Computed values

Task: estimate the r2SCAN result for FeNi2Zn in P4/mmm (remark: the magnetic order is undecided).
Answer: largest atomic moment 3.05 μB, magnetisation 0.99 T, size of the spin polarisation at Fermi level 43 % and lead of parallel spins over the best other order 2 meV per magnetic atom